Simulation summary

Crystal & Space group & Case & Theory & Result \\
\hline
S2Se2TaW & P3m1 & In substituting for W, substituted fraction x = 1/4 & MS0 & density of states within about 0.4 eV of the Fermi level 0.529 states/eV per atom \\
CrB-type ZrAl & Cmcm & Ta substituting for Zr, 1 in 12 & SG4 & density of states within about 0.4 eV of the Fermi level 0.719 states/eV per atom \\
mitrofanovite Pt3Te4 & R-3m & Se substituting for Te (site 1 of 2), 1 in 16 & r2SCAN & density of states within about 0.4 eV of the Fermi level 0.317 states/eV per atom \\
FeIr4ZnGa2 & P4/mmm & neutral Fe-on-Ir antisite, 32-atom cell & PBEsol & density of states within about 0.4 eV of the Fermi level 0.417 states/eV per atom; spin polarisation near the Fermi level -10.58 %; net spin moment of the cell 17.58 μB; largest spin moment on one atom 3.145 μB \\
Ca2Pd3Bi & R-3m & neutral H interstitial, 24-atom cell & rev-vdW-DF2 & density of states within about 0.4 eV of the Fermi level 0.440 states/eV per atom \\
Mo3W4 & C2/m & neutral W vacancy (site 2 of 2), 28-atom supercell & PBEsol & density of states within about 0.4 eV of the Fermi level 0.574 states/eV per atom \\
Fe4Nb5Si4 & I4/m & neutral Nb on the Si site, 26-atom supercell & HISS & density of states within about 0.4 eV of the Fermi level 0.373 states/eV per atom \\
YPd2Al3 & P6/mmm & neutral Y vacancy, 54-atom cell & r2SCAN & density of states within about 0.4 eV of the Fermi level 0.421 states/eV per atom \\
S3SeSnZr & Cm & Br substituting for S (site 4 of 6), dopant: Br, 16.7% & TM & density of states within about 0.4 eV of the Fermi level 0.186 states/eV per atom \\
D022 VAl3 & I4/mmm & Li substituting for V, 1 in 9 & r²SCAN+SOC & density of states within about 0.4 eV of the Fermi level 0.257 states/eV per atom \\
AgAlAu4Zn2 & R-3m & neutral Au on the Zn site, 32-atom supercell & HSE06 & density of states within about 0.4 eV of the Fermi level 0.230 states/eV per atom \\
BaCu3S3 & R-3 & neutral S vacancy, 28-atom cell & optPBE-vdW & density of states within about 0.4 eV of the Fermi level 0.465 states/eV per atom \\